DFT results

An In atom (bonded to 4 O; 3.15 Å from the defect) at interstitial H (charge -1; as H on metal; nearest metals In at 1.8 Å, In at 1.8 Å, Ga at 2.7 Å, Ga at 3.1 Å and In at 3.2 Å) in glassy InGaZnO$_{4}$ was studied in r2SCAN (remark: not checked against measurements; a learned potential made the glass; usually not the lowest form at this charge; without the cell's charged background, about 0.2 eV higher per unit of positive charge; with the core hole its sign may differ), where its initial-state indium 1s core-electron binding energy minus its mean value in the film without defects equals -0.02 eV and its ΔE$_{B}$(In 1s, initial state) with respect to the same site in the defect-free cell equals 0.09 eV.
Within r2SCAN, an In atom (bonded to 5 O; 3.22 Å from the defect) at an O vacancy holding one H (charge +1; as H on metal; the missing O was bonded to 3 In; nearest metals In at 2.0 Å, In at 2.2 Å, In at 2.5 Å, In at 3.2 Å and In at 3.7 Å) in glassy In$_{2}$O$_{3}$ (remark: not checked against measurements; a learned potential made the glass; without the cell's charged background, about 0.2 eV higher per unit of positive charge; with the core hole its sign may differ) is found to have an initial-state indium 1s core-electron binding energy minus its mean value in the film without defects of 0.31 eV and a ΔE$_{B}$(In 1s, initial state) with respect to the same site in the defect-free cell of 0.03 eV.
Within r2SCAN, an In atom (bonded to 5 O; 3.51 Å from the defect) at an O vacancy holding one H (charge -1; as H on metal; the missing O was bonded to 3 In; nearest metals Ga at 1.6 Å, In at 2.1 Å, In at 2.1 Å, In at 2.2 Å and In at 3.9 Å) in non-crystalline In–Ga–Zn oxide with [In]:[Ga]:[Zn] = 10:1:1 (remark: not checked against measurements; a learned potential made the glass; it may ionize in a larger cell; metals trap two of the electrons, and in HSE06 such forms are almost never as stable as charge +1; without the cell's charged background, about 0.2 eV higher per unit of positive charge; with the core hole its sign may differ) is found to have an initial-state indium 1s core-electron binding energy minus its mean value in the film without defects of 0.32 eV and a ΔE$_{B}$(In 1s, initial state) with respect to the same site in the defect-free cell of 0.01 eV.
Within r2SCAN, an In atom (bonded to 5 O and 1 H; to 5 O without the defect; 1.96 Å from the defect) at interstitial H (charge -1; as H on metal; nearest metals In at 1.8 Å, In at 2.0 Å, In at 2.8 Å, In at 3.0 Å and In at 3.4 Å) in amorphous In-Ga-Zn oxide (In:Ga:Zn = 3:1:2) (remark: not checked against measurements; a learned potential made the glass; usually not the lowest form at this charge; includes a lasting rearrangement of the glass; without the cell's charged background, about 0.2 eV higher per unit of positive charge; with the core hole its sign may differ) is found to have an initial-state indium 1s core-electron binding energy minus its mean value in the film without defects of 0.20 eV and a ΔE$_{B}$(In 1s, initial state) with respect to the same site in the defect-free cell of -0.27 eV.
An In atom (with a share of the trapped electrons; neighbours O at 2.20, 2.21, 2.23, 2.26 and 2.39 Å; nearest metal Zn at 2.88 Å; 1.75 Å from the defect) at an O vacancy (charge 0; the missing O was bonded to 2 In and 2 Zn; nearest metals In at 1.7 Å, Zn at 2.3 Å, In at 2.5 Å, Zn at 2.6 Å and Zn at 3.1 Å) in amorphous InZnO_x (In/Zn = 1/3) was studied in r2SCAN (remark: not checked against measurements; a learned potential made the glass; it may ionize in a larger cell; includes a lasting rearrangement of the glass; with the core hole its sign may differ), where its initial-state indium 1s core-electron binding energy minus its mean value in the film without defects equals 0.18 eV and its ΔE$_{B}$(In 1s, initial state) with respect to the same site in the defect-free cell equals 0.23 eV.